Computed values

Calculations on an O atom (bonded to 1 In, 1 Ga and 1 Zn; 3.44 Å from the defect) at an O vacancy (charge +2; the missing O was bonded to 2 In and 2 Zn; nearest metals Zn at 2.2 Å, In at 2.3 Å, In at 2.4 Å, Zn at 2.5 Å and Zn at 3.4 Å) in InGaZnO$_4$ in the amorphous phase with LAK on r2SCAN geometries (remark: such values missed their lab check; a learned potential made the glass) yield a ¹⁷O NMR quadrupolar coupling parameter C_Q of 5.11 MHz.